{"formula": "AcCrO4", "sg": "I4_1/amd", "xc": "r²SCAN+U", "maximum spin moment within an atomic sphere [μ_B]": 0.76}
{"formula": "Zn4MnTe5", "sg": "I-4", "xc": "r²SCAN+rVV10", "maximum spin moment within an atomic sphere [μ_B]": 4.36}
{"formula": "V5CrGa2", "sg": "I4/mmm", "xc": "r²SCAN", "maximum spin moment within an atomic sphere [μ_B]": 0.78, "energy difference E_non-AM − EAM between the most stable non-altermagnetic and altermagnetic orders [meV per magnetic atom]": -11}
{"formula": "Zn2NiV3O8", "sg": "C2", "xc": "r²SCAN+U", "maximum spin moment within an atomic sphere [μ_B]": 1.67}
{"formula": "Cs2LiRuI6", "sg": "P-3m1", "xc": "r²SCAN+rVV10", "maximum spin moment within an atomic sphere [μ_B]": 0.82}
{"formula": "CeCm3N4", "sg": "Cmmm", "xc": "r²SCAN", "maximum spin moment within an atomic sphere [μ_B]": 6.50}
{"formula": "Mn2Sn", "sg": "Pnma", "xc": "r²SCAN", "maximum spin moment within an atomic sphere [μ_B]": 3.85, "energy difference E_non-AM − EAM between the most stable non-altermagnetic and altermagnetic orders [meV per magnetic atom]": -34}
{"formula": "BaCrRuP2", "sg": "I-4m2", "xc": "r²SCAN", "maximum spin moment within an atomic sphere [μ_B]": 2.55}
{"formula": "SnWF5", "sg": "C2/c", "xc": "r²SCAN+U", "maximum spin moment within an atomic sphere [μ_B]": 1.51, "energy difference E_non-AM − EAM between the most stable non-altermagnetic and altermagnetic orders [meV per magnetic atom]": -0.6}
{"formula": "Ba5Ru2O10", "sg": "P6_3/mmc", "xc": "r²SCAN", "maximum spin moment within an atomic sphere [μ_B]": 1.44, "energy difference E_non-AM − EAM between the most stable non-altermagnetic and altermagnetic orders [meV per magnetic atom]": -8.0}
{"formula": "FeRh6Zn", "sg": "P4/mmm", "xc": "r²SCAN", "maximum spin moment within an atomic sphere [μ_B]": 3.34}
{"formula": "Zr6Fe5Co", "sg": "Immm", "xc": "r²SCAN", "maximum spin moment within an atomic sphere [μ_B]": 1.46}
{"formula": "LiCr2N3", "sg": "Cmcm", "xc": "r²SCAN", "maximum spin moment within an atomic sphere [μ_B]": 1.59, "energy difference E_non-AM − EAM between the most stable non-altermagnetic and altermagnetic orders [meV per magnetic atom]": -130}
{"formula": "Ba2AgNpS5", "sg": "Cmc2_1", "xc": "r²SCAN+rVV10", "maximum spin moment within an atomic sphere [μ_B]": 2.47, "mean spin splitting ⟨ΔEs⟩ of the filled bands (topmost 1 eV) [eV]": 0.009, "average spin splitting within 1 eV above the conduction band minimum [eV]": 0.001, "energy difference E_non-AM − EAM between the most stable non-altermagnetic and altermagnetic orders [meV per magnetic atom]": 1.6}
{"formula": "Gd2(CN2)NBr", "sg": "Cmmm", "xc": "r²SCAN", "maximum spin moment within an atomic sphere [μ_B]": 6.85}
{"formula": "MnRhPdGe", "sg": "I-4m2", "xc": "r²SCAN", "maximum spin moment within an atomic sphere [μ_B]": 3.99}
{"formula": "Ba6Y2PtRu3O18", "sg": "P3m1", "xc": "r²SCAN", "maximum spin moment within an atomic sphere [μ_B]": 1.46}
{"formula": "LiMoF4", "sg": "P2_1/c", "xc": "r²SCAN+U", "maximum spin moment within an atomic sphere [μ_B]": 1.71, "mean spin splitting ⟨ΔEs⟩ of the filled bands (topmost 1 eV) [eV]": 0.017, "average spin splitting within 1 eV above the conduction band minimum [eV]": 0.047, "energy difference E_non-AM − EAM between the most stable non-altermagnetic and altermagnetic orders [meV per magnetic atom]": 0.1}
{"formula": "La3GdO4Cl4", "sg": "Pmm2", "xc": "r²SCAN", "maximum spin moment within an atomic sphere [μ_B]": 6.86}
{"formula": "V5RhPt4", "sg": "P4/mmm", "xc": "r²SCAN", "maximum spin moment within an atomic sphere [μ_B]": 1.12}
{"formula": "CoPt3Cu2", "sg": "Cmmm", "xc": "r²SCAN", "maximum spin moment within an atomic sphere [μ_B]": 2.24}
{"formula": "Y2MnB10", "sg": "Pbam", "xc": "r²SCAN", "maximum spin moment within an atomic sphere [μ_B]": 1.98, "energy difference E_non-AM − EAM between the most stable non-altermagnetic and altermagnetic orders [meV per magnetic atom]": -33}
{"formula": "SrCo5P3", "sg": "Cmcm", "xc": "r²SCAN", "maximum spin moment within an atomic sphere [μ_B]": 1.17, "energy difference E_non-AM − EAM between the most stable non-altermagnetic and altermagnetic orders [meV per magnetic atom]": -117}
{"formula": "Tl3RuCl7", "sg": "Cm", "xc": "r²SCAN+rVV10", "maximum spin moment within an atomic sphere [μ_B]": 1.19}